Calculated properties

Formula	Space group	Case	Theory	Result
Cd3S3Se2Zn2	R3m	[1-100] axis strained uniaxially by -1.5%	PET-OMAD-S (machine-learned potential)	E_strain 0.965 meV per atom; σ_uniaxial (tensile > 0) -0.853 GPa
filled skutterudite Fe4LaP12	-	(001) biaxial strain, ε = +0.5%	PBEsol	E_strain 0.785 meV per atom; mean in-plane stress (negative in compression) 1.941 GPa
Cd4S2SeTe	Cm	+3% uniaxial deformation along [010], cell otherwise fixed	SevenNet-0 (machine-learned potential)	E_strain 4.598 meV per atom; σ_uniaxial (tensile > 0) 1.630 GPa
TaNbO5	P2/m	-2.4% biaxial strain in the (001) plane	PET-MAD-S 1.6 (machine-learned potential)	E_strain 3.708 meV per atom; mean in-plane stress (negative in compression) -1.423 GPa
FeNi2Pt	Pmmm	(001) biaxial strain, ε = +0.8%	MACE-MPA-0 (machine-learned potential)	E_strain 1.694 meV per atom; mean in-plane stress (negative in compression) 2.697 GPa
O3SiZn	R32	[0001] axis strained uniaxially by -2%	rigid-ion Morse (force field)	E_strain 4.823 meV per atom; σ_uniaxial (tensile > 0) -8.628 GPa
S2SeSn3	P-3m1	[11-20] axis strained uniaxially by -0.5%	PET-MAD-S 1.6 (machine-learned potential)	E_strain 0.100 meV per atom; σ_uniaxial (tensile > 0) -0.263 GPa
HfO3TeZr	-	nanosheet, uniaxially strained by +2% along a shortest lattice vector	PET-MAD-S 1.6 (machine-learned potential)	E_strain 3.002 meV per atom; uniaxial stress (tension positive) 2.243 N/m